First-principles data

When the reaction RuF(CO)$_{3}$(g) + e⁻ → RuF(CO)$_{2}$⁺(g) + CO(g) + 2e⁻ is calculated with B2GP-PLYP-D3(BJ)//ωB97X-D3(BJ) (remark: not checked against measurements; a ground state's spin is unsure), the thermochemical threshold at 0 K is 10.47 eV.
When the reaction H* + Cl* → HCl(g) (recombinative desorption) at neighbouring atoms of two dimers in one row (Si-H and Ge-Cl) on 2×1-reconstructed Si(001), otherwise H-terminated (surface cell area 2.36 nm²) is calculated with HSE06-D3(BJ)//r²SCAN+rVV10 with a ωB97M-V cluster correction (remark: r2SCAN+rVV10 missed its lab check on barriers; a lower path may exist; the saddle may be that of another motion), the activation barrier is 2.75 eV and the reverse reaction barrier relative to the adsorbed product state is 0.01 eV.
When the gas-phase protolysis SiH2Cl2 + HCOOH → SiHCl2OCHO + H2 is calculated with transition-state theory with Eckart tunneling on CCSD(T)//ωB97X-D3(BJ) (remark: the same calculation in ωB97M-V missed its lab check on rates), the log10(k$_{∞}$/cm³ molecule⁻¹ s⁻¹) at 100 °C is -28.4, the log10(k$_{∞}$/cm³ molecule⁻¹ s⁻¹) at 200 °C is -25.5, the log10(k$_{∞}$/cm³ molecule⁻¹ s⁻¹) at 300 °C is -23.7 and the log10(k$_{∞}$/cm³ molecule⁻¹ s⁻¹) at 400 °C is -22.3.
When an O_3≡Si• defect near the SiO$_{2}$/Si(001) interface (model 2) (2.6 Å into the amorphous SiO2 from interface 1, total charge 0, reaction: Si• + H2 → Si-H + H) is calculated with DFT-r2SCAN (remark: one path at one site in one model; the reactants have a lower arrangement; the products have a lower arrangement; the same calculation in HSE06 missed its lab check), the reaction energy (negative = exothermic) is 0.18 eV.
When SiCl(NH$_{2}$)(g) dissociating to SiCl(g) and NH$_{2}$(g) is calculated with ωB97M-V//ωB97X-D3(BJ) (remark: not checked against measurements), the bond dissociation energy at 0 K is 4.57 eV.
When the decomposition of surface-bound CHNH to surface-bound HCN and hydrogen adatom on Cu(111) is calculated with harmonic transition-state theory on rev-vdW-DF2 (remark: this method missed its lab check on barriers), the base-10 logarithm of the forward reaction rate constant in s⁻¹ at 200 °C is 1.4, the base-10 logarithm of the forward reaction rate constant in s⁻¹ at 300 °C is 3.6, the base-10 logarithm of the forward reaction rate constant in s⁻¹ at 400 °C is 5.2 and the log10 of the reverse rate coefficient in s⁻¹ per surface site at 300 °C, for unit coverages of the reacting species is 3.9.
We ran r²SCAN+rVV10 on TiCl4 adsorbed on clean Co(0001) (0.84 nm² surface unit cell) and found that its μ$_{cell}$(after adsorption) − μ$_{cell}$(before adsorption), positive for the positive end outward is 0.09 e Å, its work function change upon adsorption is -0.19 eV, its ΔZPE for adsorption is 0.00 eV and its adsorption entropy from harmonic vibrational frequencies at 250 °C and 1 bar is -172 J/(mol K).
We ran r²SCAN-D4//PBE0-D3(BJ) on the gas-phase reaction GaH2(NiPr2) → GaH2(NHiPr) + propene (remark: not checked against measurements) and found that its single-step enthalpy barrier at 298 K is 275.9 kJ/mol.
When one H2O molecule in compacted SiO$_{2}$ glass is calculated with r²SCAN+rVV10 (remark: not checked against measurements; the glass is a bond-switching model; in some cells a lower path may be missing), the 5-cell median of the bottleneck energy on the easiest permeation path through the glass, relative to the permeant in vacuum is 0.66 eV, the zero-point-corrected permeation barrier (maximum along the most favorable pathway through the glass, referenced to the isolated gas-phase species, median of 5 simulation cells) is 0.76 eV, the median diffusion activation energy E$_{D}$ (5 cells, maximum along the most favourable pathway through the glass, measured from the most stable site) is 1.15 eV and the ZPE-corrected E$_{a}$ for diffusion (energy maximum on the lowest-barrier route through the amorphous solid, relative to the deepest site, median of 5 cells) is 1.18 eV.
When interstitial hydrogen in amorphous indium gallium zinc oxide (In:Ga:Zn = 2:1:3) (independent structural model 3 with 162 atoms) is calculated with HSE06 + transition-state theory with r²SCAN prefactors (remark: a learned potential made the glass; the activation energy is too high, to judge by measurements), the E$_{a}$(D) of the defect (q = +1, 100–400 °C) is 1.20 eV and the log10 of the Arrhenius prefactor of the diffusivity in cm²/s for charge +1 between 100 and 400 °C is -1.2.
We ran DFT-HSE06 on O interstitial near the amorphous Al$_{2}$O$_{3}$/amorphous InGaZn$_{4}$O$_{7}$ interface (5.4 Å deep in the amorphous Al$_{2}$O$_{3}$ measured from interface #2, number of bonds: 1 to O for charge +2 e, 4 to Al for charge -2 e) (remark: one site in one model; shallow levels aren't counted; the defect moves or rebonds away from this site; its depth differs with its charge) and found that its stable charge state at the VBM of amorphous InGaZn$_{4}$O$_{7}$ is 2 e and its stable charge state at the CBM of amorphous InGaZn$_{4}$O$_{7}$ is -2 e.
When an ordered monolayer of the phosphonic acid C6H6F9O3P (R-PO(OH)2 → RPO3H* + ½ H2, R = 1H,1H,2H,2H-perfluorohexyl) on bare W(110) (2.36 molecules per nm², 1 per cell) is calculated with rev-vdW-DF2 (remark: this kind of calculation missed its lab check; such changes were mostly too negative), the ΔΦ is -1.69 eV.